First-principles data

Crystal; Symmetry; System; Theory; Remark; Result
bridged organosilica glass (SiCOH) with 25% CH2 and 75% O bridges (simulated as Si32C16O48H32); -; one Ar atom, guest in the most stable position of one cell, its centre 2.75 Å from the nearest atom of the empty glass, nearest guest–host pair Ar–H at 2.85 Å; PBE0-D3(BJ) on r²SCAN+rVV10 geometries; "not checked against measurements; the glass is a bond-switching model"; solution energy (relative to the free gas, negative if bound) -0.22 eV
TaC; Fm-3m; Li on Ta's site; PBEsol on r²SCAN geometries; "not checked against measurements; may not be converged with the cell's size"; heat of solution of lithium (references: bulk Li and bulk Ta) 1.83 eV
F-doped silicon oxide (SiOF) with 7 at.% F (amorphous Si36F8O68 model); -; one NO molecule, guest in the most stable position of one cell, its centre 3 Å from the nearest atom of the empty glass, nearest guest–host pair N–O at 3.03 Å; rev-vdW-DF2 on r²SCAN+rVV10 geometries; "not checked against measurements; the glass is a bond-switching model; the search can miss sites where the gas takes an electron or reacts"; solution energy (relative to the free gas, negative if bound) -0.29 eV
AlTiN2; I4_1/amd; Ni_Ti, ordered phase of the alloy; r2SCAN; not checked against measurements; heat of solution of nickel (references: bulk Ni and bulk Ti) 3.53 eV
RuAl; Pm-3m; B trapped at a vacancy of Al, B next to 8 Ru and 6 Al, including the vacancy's formation, B taken from α-rhombohedral B, removed Al referred to the pure element; r²SCAN+rVV10 on rescaled r²SCAN geometries; not checked against measurements; solution energy without ZPE correction 2.19 eV
W interstitial in a-Ni50Ta50; -; seeded in the largest open-volume sites and relaxed, site-averaged; r2SCAN; "not checked against measurements; a learned potential made the glass"; "heat of solution relative to bulk W 1.31 eV; solution energy at the saddle point of the lowest-barrier hop, relative to bulk W 2.79 eV"
Ti2N; P42/mnm; W on Ti's site, rich limits set by the pure elements or spontaneous vacancies, ignoring other compounds; RPBE on r²SCAN geometries; not checked against measurements; "solution energy of W under Ti-rich conditions, relative to bulk W 1.47 eV; solution energy of W under N-rich conditions, relative to bulk W -0.31 eV"
hydrogenated amorphous silicon carbonitride (SiCN:H) with 21% H (modelled as Si46N32C26H28); -; one He atom, at one cell's lowest site, centred 2.23 Å from the nearest atom of the undisturbed glass, closest contact He to H 2.23 Å; rev-vdW-DF2 on r²SCAN+rVV10 geometries; "not checked against measurements; the glass is a bond-switching model"; solution energy (relative to the free gas, negative if bound) -0.06 eV
hydrogenated amorphous SiCN with 39 atomic percent hydrogen (simulated as Si36N22C28H54); -; one HCl molecule, guest in the most stable position of one cell, its centre 2.7 Å from the nearest atom of the empty glass, nearest guest–host pair H–N at 1.66 Å; r²SCAN on r²SCAN+rVV10 geometries; "not checked against measurements; the glass is a bond-switching model; for the intact gas, which may also react with the glass"; solution energy (relative to the free gas, negative if bound) -0.35 eV
a-BN with sp² hybridization; -; one H2 molecule, guest in the most stable position of one cell, its centre 2.88 Å from the nearest atom of the empty glass, nearest guest–host pair H–N at 2.68 Å; r²SCAN+rVV10; "not checked against measurements; the glass is a bond-switching model; for the intact gas, which may also react with the glass"; "solution energy (relative to the free gas, negative if bound) -0.13 eV; ZPE correction to E_sol 0.09 eV"
one Ru atom inserted into an a-C:H network containing 36% hydrogen; -; q = +2, EF = Eg/2 above the VBM, average of the lowest-energy sites of all cells; DD-PBE0 on r²SCAN geometries; "not checked against measurements; the glass is a bond-switching model"; solution energy relative to a free Ru atom 0.22 eV
amorphous organosilicate dielectric (SiCOH) averaging 0.67 methyl groups per silicon atom (simulated as Si27C18O45H54); -; one HF molecule, guest in the most stable position of one cell, its centre 2.59 Å from the nearest atom of the empty glass, nearest guest–host pair H–O at 1.72 Å; rev-vdW-DF2 on r²SCAN+rVV10 geometries; "not checked against measurements; the glass is a bond-switching model"; solution energy (relative to the free gas, negative if bound) -0.54 eV
phosphosilicate glass with one P to eight Si (modelled as Si32P4O74); -; one CO molecule, at one cell's lowest site, centred 3.23 Å from the nearest atom of the undisturbed glass, closest contact C to O 3.14 Å; PBE0-D3(BJ) on r²SCAN+rVV10 geometries; "not checked against measurements; the glass is a bond-switching model"; solution energy (relative to the free gas, negative if bound) -0.36 eV
TaN; P-6m2; B trapped at a vacancy of N, B next to 6 Ta, including the vacancy's formation, B taken from α-rhombohedral B, removed N referred to the pure element; r2SCAN; not checked against measurements; solution energy without ZPE correction 3.00 eV
extra Pb atom in fluorosilicate glass (SiOF) with 7% F; -; q = +1, EF = Eg/2 above the VBM, average of the lowest-energy sites of all cells; r²SCAN+rVV10 on r²SCAN geometries; "not checked against measurements; the glass is a bond-switching model"; "heat of solution relative to bulk Pb 1.38 eV; solution energy relative to a free Pb atom -1.72 eV"
ZrC (zirconium(IV) carbide); Fm-3m; Cu_Zr; r2SCAN; not checked against measurements; heat of solution of copper (references: bulk Cu and bulk Zr) 7.27 eV
amorphous SiO2 of ordinary density, built by bond switching; -; one triplet O2 molecule, at one cell's lowest site, centred 3.02 Å from the nearest atom of the undisturbed glass, closest contact O to O 3.02 Å; PBE0-D3(BJ) on r²SCAN+rVV10 geometries; "not checked against measurements; the glass is a bond-switching model; the search can miss sites where the gas takes an electron or reacts"; solution energy (relative to the free gas, negative if bound) -0.21 eV
NbC (niobium(IV) carbide); Fm-3m; H_i, most stable position, H coordination: 1 C, H source: H2(g); r²SCAN+rVV10 on rescaled r²SCAN geometries; "not checked against measurements; the defect's cell may have distorted, which slightly raises its energy"; "solution energy without ZPE correction 1.89 eV; impurity solution energy after r2SCAN zero-point correction 2.04 eV"
NiAl; Pm-3m; S trapped at a vacancy of Al, S next to 8 Ni and 6 Al, including the vacancy's formation, S taken from H2S with release of H2, removed Al referred to the pure element; r2SCAN; not checked against measurements; "solution energy without ZPE correction 2.97 eV; solution energy E_sol including zero-point energy 2.85 eV"
MoSi2 (moly disilicide); I4/mmm; Zn_Si; RPBE on r²SCAN geometries; "not checked against measurements; may not be converged with the cell's size"; heat of solution of zinc (references: bulk Zn and bulk Si) 0.94 eV
borosilicate glass (4 B : 15 Si) with a single Cu interstitial; -; q = +2, EF = Eg/2 above the VBM, average of the lowest-energy sites of all cells; HSE06 on r²SCAN geometries; "not checked against measurements; the glass is a bond-switching model"; solution energy relative to a free Cu atom 1.30 eV
Al3Ni2; P-3m1; H_i, most stable position, H coordination: 1 Ni + 1 Al, H source: H2(g); r²SCAN+rVV10 on rescaled r²SCAN geometries; not checked against measurements; "solution energy without ZPE correction 0.33 eV; impurity solution energy after r2SCAN zero-point correction 0.40 eV"
a-SiN:H ([H] = 20 at.%, cell composition Si44N62H26); -; one H2 molecule, most stable site in a single supercell, center 2.02 Å from the nearest unperturbed host atom, shortest guest–host distance d(H–H) = 2.01 Å; rev-vdW-DF2 on r²SCAN+rVV10 geometries; "not checked against measurements; the glass is a bond-switching model"; solution energy (relative to the free gas, negative if bound) -0.01 eV
Ni3Si; Pm-3m; interstitial B, most stable site, B next to 6 Ni, B taken from α-rhombohedral B; PBEsol on rescaled r²SCAN geometries; not checked against measurements; solution energy without ZPE correction 0.80 eV
CoSi (cobalt monosilicide); P2_13; bound F–vacancy pair, with the vacancy on the Co site,, F neighboring 1 Si, incl. Co vacancy formation, μ_F from F2(g), μ_Co from pure Co; RPBE on rescaled r²SCAN geometries; not checked against measurements; "solution energy without ZPE correction 1.56 eV; impurity solution energy after r2SCAN zero-point correction 1.59 eV"
Sb interstitial in a-Al2O3; -; q = 0, ensemble mean over amorphous models, lowest-energy site in each; r²SCAN+rVV10 on r²SCAN geometries; "not checked against measurements; a learned potential made the glass"; "heat of solution relative to bulk Sb 3.14 eV; solution energy relative to a free Sb atom 0.35 eV"
Al3Sc (scandium trialuminide); Pm-3m; Mn_Al; RPBE on r²SCAN geometries; not checked against measurements; heat of solution of manganese (references: bulk Mn and bulk Al) 0.36 eV
hydrogenated amorphous Si network (H12Si108) in which 10% of the atoms are H; -; one Ne atom, guest in the most stable position of one cell, its centre 2.24 Å from the nearest atom of the empty glass, nearest guest–host pair Ne–H at 2.36 Å; r²SCAN on r²SCAN+rVV10 geometries; "not checked against measurements; a learned potential made the glass"; solution energy (relative to the free gas, negative if bound) 0.04 eV
a-Y2O3; -; one H2O molecule, guest in the most stable position of one cell, its centre 2.11 Å from the nearest atom of the empty glass, nearest guest–host pair H–O at 1.58 Å; r²SCAN on r²SCAN+rVV10 geometries; "not checked against measurements; a learned potential made the glass; bonds of the glass change; for the intact gas, which may also react with the glass"; solution energy (relative to the free gas, negative if bound) -0.38 eV
Ag interstitial in a-W4N; -; seeded in the largest open-volume sites and relaxed, site-averaged; RPBE on r²SCAN geometries; "not checked against measurements; a learned potential made the glass; the glass settled further at some sites"; heat of solution relative to bulk Ag 1.83 eV
TaSi2 (tantalum disilicide); P6_222; Mn_Si; r2SCAN; not checked against measurements; heat of solution of manganese (references: bulk Mn and bulk Si) 0.83 eV
amorphous Zr2Al2O7; -; one H2O molecule, at one cell's lowest site, centred 2.06 Å from the nearest atom of the undisturbed glass, closest contact H to O 1.32 Å; r²SCAN+rVV10; "not checked against measurements; a learned potential made the glass; bonds of the glass change; for the intact gas, which may also react with the glass"; "solution energy (relative to the free gas, negative if bound) -0.75 eV; ZPE correction to E_sol 0.08 eV"